Computed values

crystal	functional	activation energy from the adsorbed reactant [eV]
the reaction RuF2* → RuF* + F* on Ru(0001)	RPBE//rev-vdW-DF2	0.15
elementary step *SiI₂OCH(CH₂N(CH₃)₂)(CH₃) → *SiIOCH(CH₂N(CH₃)₂)(CH₃) + *I over NiSi₂(111) (Si-terminated)	RPBE//rev-vdW-DF2	0.61